First-principles data

compound	symmetry	system	theory	mean separation of the defect's silicon atom from 3 neighbouring silicon atoms [Å]
4H-silicon carbide	P6$_{3}$mc	scandium–silicon complex (Sc$_{\mathrm{Si}}$–Si$_{\mathrm{C}}$), 4H, q = 0, point group C3v	PBEsol at r2SCAN's lattice	2.181